Simulation summary

ScMgCuP₂ (P3m1); r²SCAN; volume: 17.6 Å³/atom
SrMn2N2 (P-3m1); GGA-PBE; largest atomic moment: 2.46 μB; magnetisation: 0.00 T; size of the spin polarisation at Fermi level: 0.0 %; lead of parallel spins over the best other order: -182 meV per magnetic atom
NbPtIn (P6̄2m); r²SCAN; theoretical band gap: 0.00 eV
Na2AgCl3 (P-3m1); HSE06; theoretical least direct gap: 3.63 eV
Sc₂PbN (P6₃/mmc); r²SCAN; formation energy: -1.33 eV/atom
HgPdS₂ (Pnnm); r2SCAN+rVV10; volume: 21.4 Å³/atom
EuAlTeO₆ (P312); r²SCAN; formation energy: -2.39 eV/atom
KNiO₂ (P4₁2₁2); r2SCAN+U; formation energy: -1.19 eV/atom
CsCoO2 (Cmce); r²SCAN; density: 4.91 g/cm³; energy above competing phases: -11 meV/atom; cohesive energy: 4.22 eV/atom
MgTlBi (P4/nmm); r2SCAN+rVV10; net magnetic moment: 0.00 μB/atom
Co₂Ga₂Se₂S₃ (P3̄m1); r²SCAN; density: 4.61 g/cm³; energy above competing phases: 90 meV/atom; cohesive energy: 3.78 eV/atom
LiFeO2 (I-42d); HSE06; theoretical band gap: 4.65 eV
Ho₅CdIO₁₂ (P1); GGA-PBE; volume: 13.8 Å³/atom
ThUCP (P4/nmm); r²SCAN; net magnetic moment: 0.00 μB/atom
Ba4MgO5 (Cmc21); r²SCAN; bulk modulus: 49 GPa
VFeP₂ (Pmn2₁); r²SCAN; volume: 12.8 Å³/atom